HISS run on C_i point defect near the interface of a-HfO₂ on a-In₃GaZn₂O₈, 0.9 Å into the amorphous In3GaZn2O8 from interface 2, bonded to 3 O at charge +4, bonded to 1 In + 2 O at charge +2 (remark: one site in one model; shallow levels aren't counted; includes a wider rearrangement of the stack; its depth differs with its charge) finished: lowest-formation-energy charge state across the whole amorphous In₃GaZn₂O₈ band gap = 4 e